Calculated properties

monoclinic Ca3Ga2P4 (C2/c, No. 15) | BSE on r2SCAN | X-ray linear dichroism (XLD) at the phosphorus K edge 0.12 Mb | BSE core-exciton binding energy of the first P K-edge peak -2.9 eV
monoclinic Ba2GeP2 (P2_1/c, No. 14) | BSE on r2SCAN | X-ray linear dichroism (XLD) at the phosphorus K edge 0.23 Mb | BSE core-exciton binding energy of the first P K-edge peak -0.2 eV
hexagonal Ca3AsP2 (P-62m, No. 189) | BSE on r2SCAN | X-ray linear dichroism (XLD) at the phosphorus K edge 0.61 Mb | BSE core-exciton binding energy of the first P K-edge peak 0.6 eV
monoclinic Mg2GaPN4 (Pc, No. 7) | BSE on r2SCAN | X-ray linear dichroism (XLD) at the phosphorus K edge 0.21 Mb | BSE core-exciton binding energy of the first P K-edge peak 0.1 eV